Computed values

With rev-vdW-DF2//r2SCAN+rVV10, we obtain for the etch step (*As)2(*AsBr)GaBr → the surface without it + GaBr(g) (GaBr leaving; once the site has reacted with 1 Br2) on clean GaAs(110) surface (1.35 nm² slab model) (remark: not checked against measurements; a spin crossing wasn't calculated; it's only for a move to another site; the saddle may be that of another motion) a maximum energy increase from any state to any later state along the reaction path, counting desorption of 2.07 eV. With r2SCAN+rVV10 on rescaled rev-vdW-DF2 geometries, we obtain for P diffusion away from the bulk at the Si-terminated IrSi(011) surface (b shortest, c longest axis, 1.3 P atoms/nm², from the most stable site 2.15–4.3 Å below the surface to the most stable one up to 2.15 Å below) (remark: not checked against measurements; a whole plane shifted sideways, so it may depend on the slab's size; the saddle leads to a state with a displaced host atom) an effective barrier for the overall process, ZPE not included of 0.92 eV. With BEEF-vdW on rescaled rev-vdW-DF2 geometries, we obtain for inward diffusion of N at the ferromagnetic Co(0001) surface (10.5 at./nm² of adsorbed N (5 per simulation cell), weakest-bound atom migrating from the shallower (≤ 2.15 Å) to the deeper (2.15–4.3 Å) subsurface region, most stable site in each, others as surface spectators) (remark: not checked against measurements; metastable, as a structure with another adatom moved lies lower) an effective barrier for the overall process, ZPE not included of 1.29 eV. With rev-vdW-DF2, we obtain for outward hopping of N atoms at the TiSi(210) surface with Si/Ti termination (axes b < c < a, 1.0 N atoms/nm², from its most stable site 2.15 to 4.3 Å deep to that up to 2.15 Å deep) (remark: not checked against measurements) an effective barrier for the overall process, ZPE not included of 0.81 eV, a ΔZPE‡ of -0.01 eV and a frequency prefactor evaluated at 300 °C of 4.7e+12 s⁻¹. With rev-vdW-DF2, we obtain for outward migration of hydrogen at Ru(10-10) (H coverage 10.1 atoms/nm² (7 per cell), most weakly bound atom moving from its most stable subsurface site (depth ≤ 2.15 Å) to its most stable surface site, the rest staying adsorbed) (remark: not checked against measurements) an effective barrier for the overall process, ZPE not included of 0.14 eV, a ΔZPE‡ of 0.03 eV and a frequency prefactor evaluated at 300 °C of 8.8e+12 s⁻¹. With r2SCAN+rVV10 on rescaled rev-vdW-DF2 geometries, we obtain for O out-diffusion at the stepped Ir(211) surface (5.5 O/nm² adlayer (4/cell), weakest-bound atom, 2.15–4.3 Å deep → subsurface ≤ 2.15 Å deep, most stable site of each range, rest on the surface) (remark: not checked against measurements) an effective barrier for the overall process, ZPE not included of 2.29 eV. With HSE06-D3(BJ)//r2SCAN+rVV10, we obtain for the ligand transfer F* + AlCl(CH3)2 → Cl* + AlF(CH3)2, which hands Cl to a top Sc atom (originally bonded to 5 F; already with 1 Cl in place of as many F) on 5-coordinated surface site of ScF3 (100) (A = 1.62 nm² per surface cell) (remark: r2SCAN+rVV10 missed its lab check on barriers; a higher saddle may lie on the way; a lower path may exist; a more strongly bound state lies off this path; other bonds change too; the saddle covers only part of the step; the saddle may be that of another motion) a highest overall barrier between any state and a later state, with the desorption step counted of 2.37 eV. Calculations on the reaction O-H* + Sn(NMe2)4 → O-Sn(NMe2)3* + HNMe2 (first ligand exchange) on hydroxylated β-Ga2O3(010) with 5.8 terminal OH nm⁻² plus 5.8 bridging OH nm⁻² (lateral cell size 1.37 nm²) with RPBE//r2SCAN+rVV10 (remark: r2SCAN+rVV10 missed its lab check on barriers; a lower path may exist; the path ends above the lowest product, and the step's own rise may be far lower) yield an overall barrier height including desorption, max(Ej − Ei) over all states i and later states j of 1.20 eV.